DFT results

Within CHGNet 0.3.0 (machine-learned potential), PtNiAl<sub>3</sub> (P3m1) (at 16 GPa) is found to have a mean atomic volume of 13.8 Å³/atom.

ordered Ta<sub>0.25</sub>Nb<sub>0.75</sub>As<sub>0.5</sub>P<sub>0.5</sub> (Cm) (-0.8% uniaxial strain parallel to [100]) was studied in PBE, where its DOS within ~0.2 eV of E<sub>F</sub> equals 0.164 states/eV per atom, its strain energy E<sub>s</sub> equals 0.713 meV atom⁻¹ and its applied uniaxial stress (σ > 0 for tension) equals -1.607 GPa.

Within PW91, MnP-type CoAs ((001)-plane biaxial strain: -3%) is found to have a DOS within ~0.2 eV of E<sub>F</sub> of 0.580 states/eV per atom, a spin polarization around the Fermi energy of 21.05 % and a highest spin moment of any atom of 0.302 Bohr magnetons.

Within LDA, Pb<sub>2</sub>HgSe<sub>3</sub> (Immm) (remark: doubtful) is found to have a DOS within ~0.2 eV of E<sub>F</sub> of 0.159 states/eV per atom.